Simulation summary

amorphous HfO2 with 6.7 OH per nm², (cyclopentadienyl)trimethoxohafnium adsorbed on a full inhibitor layer of aniline (bound by aniline + OH* → C6H6N* + H2O; 4.2 per nm²), less one molecule per cell,, 1.19 nm² cell, gas at 10 Pa
functional: transition-state theory on ωB97M-V//r2SCAN+rVV10
remark: not checked against measurements; it binds more strongly between the inhibitors; one patch of a glass that a learned potential made; rates may be too high at low temperature; with estimated vibrations
log10 of the fractional coverage of physisorbed or chemisorbed intact molecules in equilibrium with the gas at 250 °C, not counting reactions: -4.4

bare W(110), MoCl5 adsorbed on a full inhibitor layer of 1,2-ethanedithiol (bound by ethanedithiol → C2H5S2* + ½ H2; 3.4 per nm²), less one molecule per cell,, 1.48 nm² cell, gas at 10 Pa
functional: transition-state theory on r2SCAN+rVV10
remark: not checked against measurements; the inhibitors move aside, over an unknown barrier; with estimated vibrations
log10 of the fractional coverage of physisorbed or chemisorbed intact molecules in equilibrium with the gas at 400 °C, not counting reactions: 0.0